Computed values

r²SCAN run on equiatomic iron-cobalt (Pm-3m, No. 221), under (112)[-1-11] shear, all other stress components relaxed (remark: the same calculation in PBEsol missed its lab check) finished: ideal shear strength (first peak of the true stress) = 12.3 GPa
r²SCAN with half a core hole run on indium zinc oxide (amorphous, 1 In per 5 Zn), O atom (of a hydroxyl; neighbours Zn at 1.99 Å (which has 5 O), Zn at 2.03 Å (4 O), Zn at 2.15 Å (5 O); H at 0.967 Å; 0.97 Å from the defect) at interstitial H (charge +1; as a hydroxyl; nearest metals Zn at 2.2 Å, Zn at 2.3 Å, Zn at 2.5 Å, Zn at 2.8 Å and Zn at 2.9 Å), 1 eV broadening, energies calibrated against the measured ZnO peak (remark: not checked against measurements; a learned potential made the glass) finished: peak cross-section of the O K-edge absorption (1st of 3 peaks) = 0.77 Mb, peak cross-section of the O K-edge absorption (2nd of 3 peaks) = 1.22 Mb, peak cross-section of the O K-edge absorption (3rd of 3 peaks) = 0.85 Mb
r²SCAN+rVV10//rev-vdW-DF2 run on reaction HI* + O* → OH* + I* on Si-terminated HfSi(210) (axes b < c < a) (remark: the same calculation in rev-vdW-DF2 missed its lab check) finished: activation barrier from the separately adsorbed reactants = 0.30 eV
GGA-PBEsol run on Ruddlesden-Popper Ba4Hf3O10, (001) film at -2% biaxial strain, space group Cmce, the ideal Ruddlesden-Popper cell's axes a ≤ b (remark: the same calculation in r2SCAN+rVV10 missed its lab check; r2SCAN+rVV10 missed a lab check of how strain shifts anatase's soft mode) finished: soft-mode frequency along a = 118 cm-1, soft-mode frequency along b = 118 cm-1, soft-mode frequency along c = 132 cm-1, soft-mode share of the ionic permittivity along a = 0.10, soft-mode share of the ionic permittivity along b = 0.10, soft-mode share of the ionic permittivity along c = 0.20
r²SCAN run on alpha-aluminum oxide, V_O–V_O center, net magnetization 1 μB (q = -1), 0 μB (q = -2) (remark: such energies were too low in their lab check) finished: vertical photoionization energy (electron release from charge -2) = 1.50 eV, vertical emission energy if radiative (hole capture at charge -2) = 5.65 eV
harmonic transition-state theory on r²SCAN+rVV10//rev-vdW-DF2 run on the reaction SiH(CH3)3* → Si(CH3)3* + H* on Ru(0001) precovered with 2.5 acac per nm², 1.59 nm² cell, acac: acetylacetonate (remark: the same calculation in rev-vdW-DF2 missed its lab check on clean surfaces' barriers; the barrier may be far too high, as the top wasn't joined to the reactant; no saddle, as the path falls straight to the products; may be too fast, as any rise to the separated fragments isn't counted) finished: log10 of the forward rate constant in s⁻¹ (200 °C) = 10.1, log10 of the forward rate constant in s⁻¹ (300 °C) = 10.3, log10 of the forward rate constant in s⁻¹ (400 °C) = 10.5
r²SCAN+rVV10//rev-vdW-DF2 run on surface reaction (CH3)3CNH2_ads → (CH3)3CNH_ads + H_ads on Mo(110) with 1.7 × 10¹⁴ cm⁻² of preadsorbed C6H6, 1.75 nm² surface supercell (remark: the same calculation in rev-vdW-DF2 missed its lab check on clean surfaces' barriers; the clean surface's cell may differ in width) finished: energy of the transition state less that on the clean surface, both relative to the gas = 0.29 eV
GGA-PBEsol run on perovskite BaTiO3 with 1 Mg for Ti and 1 W for Ti in 8 formula units, lowest arrangement found, stress-free, space group Cm, pseudocubic axes a ≤ b ≤ c (remark: not checked against measurements; the cell is polar, so this may be a frozen ferroelectric's response; includes local shifts around the defects) finished: ionic polarization from formal charges = 16.4 μC/cm²
DD-RSH-CAM run on ordered AlSb0.75As0.25 (P-43m, No. 215), Ir_Al defect, alloy with an ordered atomic arrangement (remark: spin-orbit coupling matters here, and is left out; less sure for a partly filled d or f shell; a charge may not be stable) finished: transition level above valence band (-1/-2) = 1.47 eV, transition level below conduction band (-1/-2) = 0.01 eV
ωB97M-V/SMD//B3LYP-D4 run on Si-O hydrolysis step in acidic wet etching of SiO2 (modeled by the Si(OH)3-OSi(OH)3 cluster) with aqueous H3O⁺, explicit solvation by 6 further H2O, 1 mol dm⁻³ etchant, associative mechanism as an alternative to the lowest route found (remark: this method missed its lab check; probably too high, as the hydronium must stay beside the bond) finished: Gibbs energy barrier at 25 °C (largest rise from the reactants or any minimum reached first) = 84.7 kJ/mol
HSE run on wurtzite-type AlN with iron substituted on 25% of the cation sites, fully relaxed, single Al36Fe12N48 SQS, single domain (remark: not checked against measurements; an electronic state is unsure) finished: elastic constant C11 = 365 GPa, elastic constant C12 = 145 GPa, elastic constant C13 = 122 GPa, elastic constant C33 = 339 GPa, elastic constant C44 = 105 GPa
HSE run on zircon-type ZrSiO4, Al_Si defect, charge 0, spin 1/2, about Cs symmetry, nucleus: Zr with 8 O at 2.10 to 2.36 Å, 2.36 Å from the atom with the most spin (remark: a lower, rearranged state exists; the isotropic part is numerically unsure by about 3 MHz; the isotropic part lacks core polarization) finished: isotropic ⁹¹Zr hyperfine coupling a = 6.14 MHz
HSE06-D3(BJ) run on bare MgO(100), band of the rock of CH3 bonded to Mg and Si (mixed with the rock of CH3 bonded to Si; the lower in wavenumber of 2 such; 2 modes per cell) at the reacting site after the step SiMe3(NMe2) → SiMe3* + NMe2*, 1.4 nm² supercell (remark: not checked against measurements; the product may have lower forms) finished: infrared intensity (per cell, field normal to the surface) = 0.5 km/mol
r²SCAN run on Ge-doped GaSb (F-43m, 2.7×10²⁰ cm⁻³, 1.56% of Sb sites substituted), ordered array of neutral impurities with -43m local symmetry, at the pure host's r2SCAN+rVV10 lattice parameters (remark: not checked against measurements) finished: mean nearest-neighbor distance of Ge = 2.454 Å, displacement of Ge from the lattice site = 0.00 Å, mean nearest-neighbor distance of the replaced atom in the undoped host = 2.643 Å
DD-PBE0 on HSE06 geometries run on diamond-cubic germanium, P_Ge–V_Ge center, at the measured lattice, charge -2, spin 1/2, about Cs symmetry, nucleus: Ge with 3 Ge at 2.48 to 2.53 Å, with the most spin, mean of 2 alike (remark: probably depends on the cell's size; sensitive to the k-mesh; the isotropic part lacks core polarization) finished: isotropic ⁷³Ge hyperfine coupling a = -145 MHz, axial ⁷³Ge hyperfine coupling b (A∥ = a + 2b) = -5.02 MHz
binary-encounter-Bethe (BEB) theory on Hartree-Fock orbitals with an ωB97M-V threshold run on gaseous RhCp(CO)(thf), name: carbonyl(cyclopentadienyl)(tetrahydrofuran)rhodium (remark: not checked against measurements) finished: peak total electron-impact ionization cross section = 30.6 Å², electron energy at the peak of the ionization cross section = 80 eV
optB86b-vdW on r²SCAN geometries run on ruthenium monosilicide (Pm-3m, No. 221), Li dissolved, chemical potentials bounded by the elemental phases or spontaneous vacancy formation, competing compounds not considered (remark: the same calculation in r2SCAN missed its lab check; may not be converged with the cell's size; this route is in doubt) finished: equilibrium activation energy of diffusion by Si vacancies, from its most stable site (Ru-rich) = 2.49 eV, equilibrium activation energy of diffusion by Si vacancies, from its most stable site (Si-rich) = 3.09 eV
PBE0-D3(BJ)/SMD//B3LYP-D4 run on Si–O bond cleavage in SiF3-OSi(OH)3 (a cluster model of SiO2) by H3PO4 in aqueous solution, explicit solvation by 2 further H2O, 1 mol dm⁻³ etchant, associative mechanism as an alternative to the lowest route found (remark: this method missed its lab check) finished: Gibbs energy barrier at 25 °C (largest rise from the reactants or any minimum reached first) = 56.2 kJ/mol
rev-vdW-DF2 run on bare monoclinic HfO2 (-111) slab, band of the Mo-O stretch of O bonded to Hf and Mo (one mode per cell) at the reacting site after the step MoCl5 → MoCl4* + Cl*, 1.3 nm² supercell (remark: such values missed their lab check in r2SCAN+rVV10; the product may have lower forms) finished: harmonic wavenumber = 796 cm-1
HSE run on C vacancy (V_C) near the Al2O3/4H-SiC(0001) interface, depth 5.9 Å in 4H-SiC from interface 2, C-face (000-1) 4H-SiC/Al2O3, 4-fold Si-coordinated site (remark: one site in one model) finished: net spin moment (charge state -1) = 1 μB, shortest distance across the vacancy, Si-Si (charge state -1) = 2.50 Å, largest Hirshfeld spin of one atom, on Si (charge state -1) = 0.20 μB
r²SCAN+rVV10 run on single Fe adatom on clean InP(110) (remark: this method missed its lab check on metal adatoms; functionals disagree on its spin; one such structure, met by chance) finished: adsorption energy from the free atom, once it has entered or rearranged the surface = -3.669 eV
r²SCAN on r²SCAN+rVV10 geometries run on bare β-Si3N4(0001), C atom (bonded to H and 2 C; one of 4 alike) of intact adsorbed ZrCp(NMe2)3, coverage 0.67 per nm² (remark: the surface is metastable, as it has a lower form; partly dissociated, with a bond stretched by over 18%) finished: Bader charge of C (ground state) = 0.02 e, Bader charge of C (with the core hole, counting its charge) = -1.23 e, adsorbate's gain of Bader electrons with the core hole (which overstates the charge transfer) = 0.23, range of the initial-state C 1s shifts over the like atoms (highest less lowest) = 0.16 eV
PBE0-D3(BJ)/SMD//B3LYP-D4 run on wet-etch acid hydrolysis of the Si-C bond of Si(OH)3-C6H5 by H3O⁺ in water (cluster model of a low-κ film as made or after plasma), 1 M etchant, +3 explicit H2O, direct reaction, no adduct formed (remark: this method missed its lab check; the change with temperature is unreliable; probably too high, as the hydronium must stay beside the bond) finished: log10 of the Eyring rate per bond in s⁻¹ (80 °C, 1 mol/L of etchant) = -6.3, log10 of the Eyring rate per bond in s⁻¹ (160 °C, 1 mol/L of etchant) = -4.6
transition-state theory on r²SCAN+rVV10 run on single In adatom at a close-packed step on vicinal Cu(100) (remark: this method missed its lab check on barriers) finished: rate per path of descending the step by a hop (25 °C) = 92000 s⁻¹, rate per path of descending the step by a hop (100 °C) = 2.7e+06 s⁻¹, rate per path of descending the step by a hop (250 °C) = 1.3e+08 s⁻¹, rate per path of descending the step by a hop (400 °C) = 1.1e+09 s⁻¹
PBEsol ΔSCF on r²SCAN+rVV10 geometries run on Si(100)-(2×1) with every dimer capped by one OH and one H, the OH groups aligned on one side of the row, Ta atom (bonded to 5 F, and to O of the surface) of intact adsorbed TaF5, coverage 0.85 × 10¹⁴ cm⁻² (remark: not checked against measurements; the surface is metastable, as it has a lower form; less sure, as electrons probably drifted into a level that the hole pulls down; less sure for a transition metal in a compound) finished: core-level Ta 4f7/2 binding-energy shift (relative to Ta bonded to 5 F in gaseous TaF5) = -3.78 eV
ωB97M-V/SMD//B3LYP-D4 run on the aqueous cleavage of the In-N bond of In(NH2)2(NH3)-NHIn(NH2)2(NH3) (a cluster model of InN) by HF with H3O⁺, 3 further explicit waters, etchant at 1 mol/L, its parts already together, a path on which the metal first binds the new group (remark: this method missed its lab check; includes the metal's uptake of water; the metal may hold too few waters; forms with a further bridge, which can be much lower, were left out) finished: electronic energy of the reactant complex relative to the separated reactants = -508.0 kJ/mol, electronic energy of the first transition state relative to the separated reactants (In-F forms) = -477.1 kJ/mol, electronic energy of the intermediate relative to the separated reactants (with the bond whole and a new group other than water on the metal) = -523.2 kJ/mol, electronic energy of the second transition state relative to the separated reactants (In-N breaks) = -438.2 kJ/mol, electronic energy of the product complex relative to the separated reactants = -509.5 kJ/mol
r²SCAN+rVV10//rev-vdW-DF2 run on splitting of CH2CCHCCH* into CH2CCHC* and CH* on the scandium/silicon-terminated (010) face of ScSi (c the shortest axis, b the longest) (remark: not checked against measurements) finished: reaction energy (each species adsorbed separately) = 0.38 eV
r²SCAN with HSE06 band edges run on HfSiO4 (I41/amd), Bi on Si's site, with the pure elements as reservoirs (remark: not converged with the cell's size; not checked against measurements) finished: formation energy with Fermi level in mid gap = 9.47 eV, most stable charge with Fermi level in mid gap = -1 e
r²SCAN+rVV10 run on fluorinated rutile TiO2(110), with 5.2 terminal F and 5.2 bridging F per nm², band of the Ti-F stretch of F bonded to Ti (one mode per cell), 1.1 nm² supercell (remark: not checked against measurements; one of several forms of this termination) finished: infrared intensity (per cell, field normal to the surface) = 390 km/mol
r²SCAN+rVV10 run on Si-rich hydrogenated amorphous silicon nitride (a-SiN:H, 13 at.% H, Si52N56H16 supercell), reaction Si-H + HBr → Si-Br + H2 of one molecule with one Si-H bond, at the bond giving the lowest saddle point located (remark: barely checked against measurements; the glass is a bond-switching model; probably about 0.2 eV too low, to judge by coupled cluster on molecules; the molecule may have easier ways to react) finished: activation barrier (from the molecule's lowest state beside the bond) = 0.30 eV
r²SCAN+rVV10 run on clean diamond C(100)(2×1), symmetric-dimer reconstruction, surface C atom (bonded to 3 C, and to Si of the adsorbate; 0.2 Å above the adsorbate-free surface's top heavy atom) beside reacted SiMe3Cl (split into C2H6ClSi (on C) and CH3 (on C)), coverage 0.99 × 10¹⁴ cm⁻² (remark: other products may be lower) finished: shortest bond length C-C = 1.55 Å, longest bond length C-C = 1.66 Å, bond length C-Si (to the adsorbate) = 1.96 Å
r²SCAN run on amorphous In-Zn oxide (In:Zn = 2:1), O atom (bonded to 2 In and 1 Zn; 3.03 Å from the defect) at interstitial H (charge -1; as H on metal; nearest metals Zn at 1.6 Å, Zn at 2.4 Å, In at 2.7 Å, In at 3.3 Å and In at 3.4 Å) (remark: such values missed their lab check; a learned potential made the glass; usually not the lowest form at this charge) finished: quadrupole coupling C_Q of ¹⁷O = 5.08 MHz, field-gradient asymmetry η = 0.42